Calculated properties

Task: estimate the DFT-PBEsol result for GdRh2In [I4/mmm, #139].
Answer: mass density 11.15 g cm⁻³, ⟨d_NN⟩ 2.848 Å and average distance between Rh and its 8 nearest neighbours 2.849 Å

Q: What does DFT-r2SCAN give for KCoTe2 [R3m]?
A: The mass density is 5.531 g cm⁻³, the ⟨d_NN⟩ is 2.834 Å, the unit-cell parameter a is 3.943 Å, the lattice constant c is 23.63 Å and the ⟨d_NN⟩ (Te site, 3-fold coordination) is 2.615 Å.

Task: estimate the DFT-r2SCAN result for NaLuPoTe [R-3m, #166] (2:2 superlattice).
Answer: mass density 6.968 g cm⁻³, ⟨d_NN⟩ 3.120 Å, unit-cell parameter a 4.401 Å, lattice constant c 45.56 Å, average distance between Po and its 6 nearest neighbours 3.202 Å and average distance between Te and its 6 nearest neighbours 3.147 Å

Task: estimate the DFT-r2SCAN result for VSi2C3 [P3m1, #156].
Answer: mass density 3.674 g cm⁻³, ⟨d_NN⟩ 1.897 Å, unit-cell parameter a 3.093 Å, lattice constant c 7.808 Å and ⟨d_NN⟩ (V site, 4-fold coordination) 1.965 Å

Q: What does DFT-r2SCAN give for GePb4C [Cm, #8]?
A: The mass density is 8.412 g cm⁻³, the ⟨d_NN⟩ is 2.375 Å, the unit-cell parameter a is 14.27 Å, the unit-cell parameter b is 3.588 Å, the lattice constant c is 8.581 Å and the interaxial angle β in the conventional cell is 124.8 deg.

Q: What does DFT-PBEsol give for B1 cadmium selenide (+1% equibiaxial strain in (001))?
A: The mass density is 7.043 g cm⁻³, the ⟨d_NN⟩ is 2.794 Å, the min. Cd–1NN distance is 2.794 Å, the distance from cadmium to the furthest atom in its first coordination sphere is 2.842 Å and the strain perpendicular to the (001) plane is -0.711 %.
Experiment gives unstrained CdSe (cadmoselite, hexagonal, P63mc) a density of 5.673 g/cm³ (298 K, X-ray cell volume).

Task: estimate the DFT-r2SCAN result for CdYZn4 [P6/mmm].
Answer: mass density 7.028 g cm⁻³, ⟨d_NN⟩ 2.672 Å, unit-cell parameter a 4.328 Å, lattice constant c 6.742 Å and ⟨d_NN⟩ (Cd site, 14-fold coordination) 2.984 Å

Q: What does DFT-r2SCAN give for Sr6Te2S3Se [C2, #5]?
A: The mass density is 4.207 g cm⁻³, the ⟨d_NN⟩ is 3.054 Å, the unit-cell parameter a is 7.742 Å, the unit-cell parameter b is 13.41 Å, the lattice constant c is 7.697 Å and the interaxial angle β in the conventional cell is 109.1 deg.

Task: estimate the DFT-r2SCAN result for LuZnPO [R-3m, #166].
Answer: mass density 7.583 g cm⁻³, ⟨d_NN⟩ 2.269 Å, unit-cell parameter a 3.821 Å, lattice constant c 29.85 Å and ⟨d_NN⟩ (Lu site, 4-fold coordination) 2.252 Å

Q: What does DFT-r2SCAN give for Sc2MoAlGa2 [C2/m, #12]?
A: The mass density is 5.532 g cm⁻³, the ⟨d_NN⟩ is 2.783 Å, the unit-cell parameter a is 9.169 Å, the unit-cell parameter b is 5.324 Å, the lattice constant c is 5.296 Å and the interaxial angle β in the conventional cell is 125.1 deg.

Q: What does DFT-r2SCAN give for CSi3 [Cmcm, #63]?
A: The mass density is 2.688 g cm⁻³, the ⟨d_NN⟩ is 1.934 Å, the unit-cell parameter a is 7.054 Å, the unit-cell parameter b is 9.916 Å, the lattice constant c is 3.400 Å and the ⟨d_NN⟩ (C site, 4-fold coordination) is 1.952 Å.

Task: estimate the DFT-HSE06 result for MgHgSe2 [P3m1, #156].
Answer: mass density 5.688 g cm⁻³, ⟨d_NN⟩ 2.616 Å, unit-cell parameter a 4.304 Å, lattice constant c 13.93 Å and ⟨d_NN⟩ (Se site, 4-fold coordination) 2.629 Å